GaAs, bismuth substitutional on arsenic (BiAs), electrically neutral by GGA-PBEsol -> on-site force constant of Bi (in any direction) 10.5 eV/Å²